Simulation summary

transition-state theory on r2SCAN+rVV10 predicts that MoCl5 adsorbed on a full inhibitor layer of butanethiol (bound by BuSH + F* → C4H9S* + HF; 4.2 per nm²), less one molecule per cell, on a-HfO2 with 6.7 F/nm² (surface cell area 1.19 nm²) (remark: not checked against measurements; one patch of a glass that a learned potential made; the slab has a lower form; with estimated vibrations) has an Arrhenius Ea for molecular desorption at 400 °C of 1.00 eV, a log₁₀ of the Arrhenius prefactor for desorption of the intact molecule, in s⁻¹, at 400 °C of 18.6, a log10 of the rate coefficient for molecular desorption in s⁻¹ at 250 °C of 8.9, a log10 of the rate coefficient for molecular desorption in s⁻¹ at 400 °C of 11.1 and a log10 of the rate coefficient for molecular desorption in s⁻¹ at 550 °C of 12.4.